First-principles data

HSE06-D3(BJ)//r2SCAN+rVV10 run on amorphous Al2O3 with 7.2×10¹⁴ OH/cm², reaction O-H* + MoO2Cl2 → O-MoO2Cl* + HCl at a full inhibitor layer of pinacolborane (bound by HBpin + H* → BC6H12O2* + H2; 2.7 per nm²), in-plane cell area 1.11 nm² (remark: not checked against measurements; one patch of a glass that a learned potential made; the slab has a lower form) finished: adsorbed-product state energy with respect to the isolated reactants = -0.04 eV, overall reaction energy, separated reactants to separated products = 0.00 eV